We ran ωB97M-V//r2SCAN+rVV10 on the etch reaction ZnF2(s) + HCl(g) → ZnFCl(g) + HF(g) of ZnF2 bulk phase [P42/mnm] (remark: only r2SCAN+rVV10 has a lab check's verdict) and found that its ΔE_overall per atom removed is 2.04 eV.
We ran DFT (r2SCAN) on fluorine incorporated in place of oxygen in an amorphous oxide of In, Ga and Zn in the atomic ratio 1:1:2 (remark: a learned potential made the glass; not checked against measurements; some of its traps are shallow in r2SCAN, and may ionise in a larger cell) and found that its standard deviation of the (+1/-1) charge transition level over sites is 0.27 eV.
When Rh on Zr's site in monoclinic ZrO2 [P21/c] (net spin 0 μB at charge -1 and 1 μB at charge -2) is calculated with HISS (remark: one charge is never the lowest (negative U); this method missed its lab check), the charge-state transition level (-/2-) referenced to the VBM is 4.49 eV and the charge-state transition level (-/2-) under the CBM is 1.64 eV.
When Ni2 Sc1 Si2 [I4/mmm, No. 139] (r2SCAN-optimized geometry) is calculated with LAK + Boltzmann transport with a constant mean free path (remark: the same calculation in r2SCAN missed its lab check), the ordinary Hall effect (OHE) coefficient in a weak a-axis magnetic field at 295 K (negative for electrons) is 0.994 ×10⁻¹⁰ m³/C, the low-field ordinary RH (295 K, H ∥ c) is -0.208 ×10⁻¹⁰ m³/C and the 295 K ordinary Hall coeff. (low field, avg. over directions, − for electrons, + for holes) is 0.593 ×10⁻¹⁰ m³/C.
When Mo3 Si4 Y2 [P21/c, No. 14] (geometry optimized at the r²SCAN level, axis convention c < a < b) is calculated with LAK, the resistivity-mean free path product ρλ in the constant-λ approximation (from the orientationally averaged conductivity) is 57.5 ×10⁻¹⁶ Ω m².
When interstitial O in alpha-Al2O3 [R-3c] (net spin 2 μB at charge +2 and 1 μB at charge +1) is calculated with DFT (r2SCAN) (remark: the same atoms are lower as another defect; the spin is unsure; one charge would lose its carrier to a band; this method missed its lab check), the charge-state transition level (2+/+) referenced to the VBM is -0.34 eV and the charge-state transition level (2+/+) under the CBM is 7.49 eV.
When Si substituting for Ru at the Σ5 (210)[001] symmetric tilt grain boundary in CsCl-type RuAl (0.84 solute atoms per nm²) is calculated with LAK + Landauer transport (remark: the same calculation in r2SCAN missed its lab check on pure metals' clean boundaries; may not be converged), the solute contribution to the specific grain boundary resistance is 0.64 fΩ m², the resistance-area product is 2.59 fΩ m², the average reflection probability R is 77.4 % and the areal Landauer conductance is 0.2995 ×10¹⁵ S/m².
We ran r2SCAN-D4//ωB97X-D3(BJ) on the gas-phase dissociative ionization e⁻ + AlMe2Et → AlMe2 + C2H5⁺ + 2 e⁻ (remark: not checked against measurements) and found that its thermodynamic threshold energy at 0 K is 11.25 eV.
We ran ωB97X-D3(BJ) on the gas-phase conversion of AlH(CH3)2 to Al(SiH3)(CH3)2 via silylation by Si2H6 with release of SiH4 and found that its entropy change of the reaction at 298 K and 1 bar is -0.7 J/(mol K) and its ΔZPE_rxn is 0.4 kJ/mol.
We ran RPBE-D3//r2SCAN+rVV10 on O2 adsorption on clean Ia-3 In2O3(111) (coverage 0.56 × 10¹⁴ cm⁻², molecular state) (remark: not checked against measurements) and found that its adsorption energy E_ads (negative = exothermic) is -0.14 eV.
We ran HSE06 on r2SCAN geometries on a Ga atom (bonded to 5 O; to 6 O without the defect; 2.25 Å from the defect) at an O vacancy (charge 0; the missing O was bonded to 2 In, 1 Ga and 1 Zn; nearest metals In at 1.8 Å, Zn at 1.9 Å, Ga at 2.2 Å, In at 2.7 Å and Zn at 3.2 Å) in amorphous InGaZnO4 (remark: such values missed their lab check; a learned potential made the glass) and found that its NQCC C_Q for Ga-71 is 20.6 MHz.
We ran one-shot HSE06 on r2SCAN+rVV10 orbitals and geometries on an isolated slab of 6 cation layers cleaved from bulk rutile SnO2 (P42/mnm) along the (100) plane (under -2% biaxial strain, clean surfaces) (remark: not checked against measurements; a one-shot gap may be too wide; the k-mesh can miss a band edge) and found that its E_vac − E_CBM(bulk) averaged over both faces is 6.24 eV.
When an O atom (bonded to 2 Ga and 1 Zn; 3.16 Å from the defect) at an O vacancy (charge +2; the missing O was bonded to 3 Ga; nearest metals Ga at 2.0 Å, Ga at 2.2 Å, Ga at 2.4 Å, Zn at 3.1 Å and Ga at 3.1 Å) in amorphous oxide of Ga and Zn in the atomic ratio 2:1 is calculated with HSE06 on r2SCAN geometries (remark: such values missed their lab check; a learned potential made the glass), the ¹⁷O C_Q is 6.07 MHz.
We ran ωB97M-V/C-PCM//B3LYP-D4 on the conversion of NH2OH and GeH2(GeH3)2 to GeH2(GeH3)(ONH2) and GeH4 in an aqueous medium (1 M undissociated species in pure water, implicit solvent only) (remark: checked against only a few measurements) and found that its ΔrG(25 °C) is 16.4 kJ/mol.
When an O atom (bonded to Mo, and to Hf of the surface) of intact adsorbed MoO2Cl2 on clean (-111)-oriented monoclinic HfO2 surface (areal coverage of 0.76 per square nanometer) is calculated with HSE06 ΔSCF on r2SCAN+rVV10 geometries (remark: its lab check passed, but had no case like this), the O 1s XPS peak position on a binding-energy scale zeroed at the adsorbate-free surface's vacuum level and calibrated with one measured line is 536.08 eV and the XPS chemical shift of O 1s from the substrate component is 0.59 eV.
When Cl/Ti5Si3(0001) adlayer system with atomic Cl on the mixed Si/Ti termination (periodic surface cell of 1.44 square nanometres) is calculated with RPBE//rev-vdW-DF2 (remark: not checked against measurements; the surface itself rearranges; its magnetic state may differ from rev-vdW-DF2's; the program warned about an electronic state), the mean reaction energy per adsorbate for forming the adlayer from Cl2(g), at 9.7 nm⁻² is -1.62 eV.
We ran scalar-relativistic r2SCAN on a single gas-phase pair of neutral Ge and I atoms (unrestricted formalism, lowest electronic state obtained) and found that its number of spin-up minus spin-down electrons with the atoms 0.7 Å apart is 3, its number of spin-up minus spin-down electrons with the atoms 0.8 Å apart is 1, its number of spin-up minus spin-down electrons with the atoms 0.9 Å apart is 1, its number of spin-up minus spin-down electrons with the atoms 1 Å apart is 1, its number of spin-up minus spin-down electrons with the atoms 1.1 Å apart is 1 and its number of spin-up minus spin-down electrons with the atoms 1.2 Å apart is 1.
When the reaction CH3NH2* → CH2NH2* + H* on Al/Ni-terminated NiAl(110) is calculated with harmonic transition-state theory on optB88-vdW//rev-vdW-DF2 (remark: the same calculation in rev-vdW-DF2 missed its lab check on barriers), the base-10 logarithm of the forward reaction rate constant in s⁻¹ at 200 °C is -2.4, the base-10 logarithm of the forward reaction rate constant in s⁻¹ at 300 °C is 0.2, the base-10 logarithm of the forward reaction rate constant in s⁻¹ at 400 °C is 2.0, the base-10 logarithm of the per-site reverse rate constant in s⁻¹ at 300 °C and unit coverages is 5.9 and the log10 of the fraction of gas-phase collisions with the surface that lead to reaction at 300 °C is -7.3.
We ran rev-vdW-DF2//r2SCAN+rVV10 on the reaction SiH4 → SiH3* + H* on bare Si(100), with buckled dimers (p(2×2)) (1.18 nm² cell) (remark: r2SCAN+rVV10 missed its lab check on barriers; a lower path may exist) and found that its activation barrier relative to the adsorbed state is 0.32 eV and its ΔE‡ relative to the separated reactants is -0.06 eV.
When gaseous TiBr4⁻ (doublet, anion of: titanium tetrabromide) is calculated with ωB97X-D3(BJ), the distance between the central Ti atom and a coordinating Br atom is 2.420 Å, the smallest angle subtended at titanium by two bonded bromine atoms is 106 degrees and the largest angle subtended at Ti by two Br atoms is 112 degrees.
We ran rev-vdW-DF2 on the CO(ads) layer on Mo2N(001) (β phase, Mo/N-term.) (periodic surface cell of 1.08 square nanometres) and found that its eΦ at an adsorbate coverage of 0.9 per nm² is 4.50 eV, its layer-averaged Bader charge of the adsorbates at a surface density of 0.9 nm⁻² is -1.09 e, its eΦ at an adsorbate coverage of 3.7 per nm² is 5.08 eV, its layer-averaged Bader charge of the adsorbates at a surface density of 3.7 nm⁻² is -1.15 e, its eΦ at an adsorbate coverage of 5.6 per nm² is 5.19 eV and its layer-averaged Bader charge of the adsorbates at a surface density of 5.6 nm⁻² is -1.21 e.
When an adlayer of CH3 on Si-terminated NbSi2(10-12) (1.53 nm² cell) is calculated with rev-vdW-DF2 (remark: not checked against measurements; the surface itself rearranges), the mean adsorption energy per adsorbate at 6.5 per nm² (negative values mean binding) is -2.39 eV, the mean adsorption energy per adsorbate at 7.8 per nm² (negative values mean binding) is -2.25 eV and the mean adsorption energy per adsorbate at 9.1 per nm² (negative values mean binding) is -2.11 eV.
When As_{Si} in β-Si3N4 (charge 0, spin 1/2, about Cs symmetry, nucleus: N with 2 Si at 1.73 Å and 1 As at 1.84 Å, 1.84 Å from the atom with the most spin) is calculated with DD-PBE0 on HSE06 geometries (remark: this charge is never the stable one), the ¹⁴N isotropic hyperfine coupling constant is 32.3 MHz, the axial part b of the ¹⁴N hyperfine interaction (A∥ = a_iso + 2b) is 3.51 MHz, the ¹⁴N NQCC is -3.06 MHz and the site spin magnetisation (Voronoi-cell integration) is 0.068 electrons.
We ran B2GP-PLYP-D3(BJ)//ωB97X-D3(BJ) on the gas-phase reaction e + SiFI2 → SiI2 + F⁺ + 2e (remark: not checked against measurements) and found that its thermodynamic threshold energy at 0 K is 22.07 eV.